Computed values

We ran revPBE on HfTiB2 [Pmc21] and found that its formation energy is -0.75 eV/atom.
We ran DFT (PBEsol) on SiSn [Amm2] (remark: doubtful: it includes the strain energy of another functional's geometry) and found that its formation energy is 0.27 eV/atom.
We ran DFT (PBEsol) on Ni2PdRuGe4 [Pm, No. 6] and found that its formation energy is -0.38 eV/atom.
We ran PW91 on PbSi3Ge4 [P-4m2, No. 115] and found that its formation energy is 0.15 eV/atom.
We ran DFT (PBE) on TbCr6Si6 [P6/mmm] and found that its formation energy is -0.35 eV/atom.
When Al2GaIn2Sb5 [R3m, No. 160] is calculated with DFT (PBE) (remark: doubtful: it includes the strain energy of another functional's geometry), the formation energy is -0.12 eV/atom.
We ran AM05 on InTiBi2O6 [Amm2, No. 38] and found that its formation energy is -1.66 eV/atom.
We ran DFT (PBE) on Zr3HfSi4S4 [I4mm, No. 107] (remark: doubtful: it includes the strain energy of another functional's geometry) and found that its formation energy is -1.22 eV/atom.
When AlGaTlP3 [Imm2, No. 44] is calculated with PBE+D3 (remark: doubtful: it includes the strain energy of another functional's geometry), the formation energy is -0.28 eV/atom.
When Ti2NiCoPd2Si2 [Pm, No. 6] is calculated with LAK (remark: doubtful: it includes the strain energy of another functional's geometry), the formation energy is -0.18 eV/atom.
We ran DFT (PBEsol) on cubic BaTiO3 [Pm-3m] (remark: doubtful: it includes the strain energy of another functional's geometry) and found that its formation energy is -3.18 eV/atom. Measurements on BaTiO3 (P4mm) find a formation enthalpy of -1647 kJ/mol (298 K).
When Ti4Pd7Ge6 [Im-3m] is calculated with DFT (PBEsol), the formation energy is -0.58 eV/atom.